Calculated properties

formula; space group; functional; result
Sc8O2N; P-3m1; DFT (r2SCAN); "C11 144 GPa; C12 85.9 GPa; C13 44.5 GPa; C33 98.0 GPa; C44 48.1 GPa; C14 -5.5 GPa"
GaCu3Se4; I-42m, No. 121; DFT (r2SCAN); N(EF) 0.71 per eV per atom
Hf2IrGe; P21/m; DFT (r2SCAN); "unscreened plasma energy of the conduction electrons 3.96 eV; unscreened plasma energy (minimum over polarisation directions) 3.33 eV; lowest plasmon energy ħω_pl 17.97 eV; solar energy absorption of an opaque layer 47 %; daylight transmittance of a 10 nm film 27 %; width of the energy range where the principal components of Re ε differ in sign 0.00 eV"
LaMgAuGa2; Imm2; DFT (r2SCAN); "lanthanum 5d density of states at the Fermi energy per eV per lanthanum atom 0.83; lanthanum 4f density of states at the Fermi energy per eV per lanthanum atom 0.094; gold 5d density of states at the Fermi energy per eV per gold atom 0.080; gallium 4s density of states at the Fermi energy per eV per gallium atom 0.032; gallium 4p density of states at the Fermi energy per eV per gallium atom 0.32"
CoCeOSe2; C2/m, No. 12; DFT (r2SCAN); calculated energy gap 0.00 eV
PtCo2Y3; P4/mmm, No. 123; DFT (r2SCAN); "magnitude of the Co spin magnetic moment with spin-orbit coupling 1.45 μB; total spin moment (SOC included) 1.13 μB per formula unit"
Na2CdGeF8; Cmmm; DFT (r2SCAN); "⟨V_Bader⟩(Na) 8.1 Å3; ⟨V_Bader⟩(Cd) 16.2 Å3; ⟨V_Bader⟩(Ge) 5.4 Å3; ⟨V_Bader⟩(F) 15.7 Å3"
AlSc2Si2; C2/m, No. 12; DFT (r2SCAN); "scandium 3d density of states at the Fermi energy per eV per scandium atom 0.55; aluminum 3p density of states at the Fermi energy per eV per aluminum atom 0.15; silicon 3p density of states at the Fermi energy per eV per silicon atom 0.12"
Al2HgTe3S; P1, No. 1; r2SCAN+rVV10; conduction-band effective mass 0.24 mₑ
K2Au2USe4; C2/m; r2SCAN+rVV10; "electron m* (∥ b) 1.5 mₑ; electron effective mass along a direction 8° from [10−1] 1.8 mₑ; electron effective mass along a direction 29° from [101] 5.8 mₑ"
Cu4Pt5Co; P4/mmm, No. 123; DFT (r2SCAN); "ρλ along the worst axis 15.7 ×10⁻¹⁶ Ω m²; current spin polarization 24 %"
IrInBaO6; P312, No. 149; DFT (r2SCAN); magnetization M 0.00 μ_B/atom
Sn2Ga2In7; C2/m, No. 12; DFT (r2SCAN); "width of the energy range where the principal components of Re ε differ in sign 0.00 eV; ⟨ε2^inter⟩ (800–2500 nm) 94"
LaMnO4; P21/c; r2SCAN+U; "Curie point temperature 8.3 K; mean-field ordering temperature 12 K; Curie–Weiss temperature 12 K; spin-wave bandwidth 5.8 meV; magnon stiffness 13 meV Å²; exchange stiffness 0.13 pJ/m"
CuGdSrTeS2; Cmcm, No. 63; hybrid DFT (HSE06); calculated energy gap 1.51 eV
TaBa2N3; Cmcm, No. 63; DFT (r2SCAN); bulk modulus 78 GPa